First-principles data

With r2SCAN, we obtain for Ta3TiS6 (space group P6322) a shortest Ta–S distance of 2.47 Å and a shortest Ti–S distance of 2.48 Å.

Calculations on Ga8PtO8 (space group Fm-3m) with r2SCAN yield a shortest Ga–O distance of 1.86 Å and a shortest Pt–Ga distance of 2.42 Å.

With r2SCAN, we obtain for VPd7 (space group I4/mmm) a d_NN(Pd–Pd) of 2.70 Å and a shortest V–Pd distance of 2.70 Å.

Calculations on MgZr2Pd2 (space group P4/mbm) with r2SCAN yield a shortest Zr–Pd distance of 2.74 Å and a shortest Mg–Pd distance of 2.99 Å.